Co3Be2Ge [P-3m1] / r2SCAN / V_zz at the Be nucleus: 0.04 ×10²¹ V/m² / Be quadrupolar asymmetry parameter η_Q: 0.00 / magnitude of e²qQ/h at the Be site: 0.052 MHz / highest Be NQR frequency: 0.026 MHz / V_zz at the Ge nucleus: 0.40 ×10²¹ V/m² / Ge quadrupolar asymmetry parameter η_Q: 0.00
ReTe2Cl4 [I-4] / r²SCAN+rVV10 / ΔH_f: -0.67 eV per atom
NiPdF6 [Fm-3m] / r²SCAN+U / hull distance: 91 meV per atom / theoretical density: 3.96 g/cm^3
Cu2AuGa [Pmmn] / r2SCAN / V_zz at the Cu nucleus: -0.77 ×10²¹ V/m² / Cu quadrupolar asymmetry parameter η_Q: 0.61 / magnitude of e²qQ/h at the Cu site: 4.11 MHz / highest Cu NQR frequency: 2.18 MHz / V_zz at the Ga nucleus: -2.41 ×10²¹ V/m² / Ga quadrupolar asymmetry parameter η_Q: 0.94